Calculated properties

| formula | case | method | net unpaired spin inside the atomic Voronoi polyhedron [electrons] |
|---|---|---|---|
| monoclinic HfO₂ | N–Ti complex (Nᵢ–Ti_Hf), charge +2, spin 1/2, about C1 symmetry, nucleus: Hf with 7 O at 2.06 to 2.28 Å and 1 N at 2.43 Å, 2.43 Å from the atom with the most spin | r2SCAN on HSE06 geometries | -0.007 |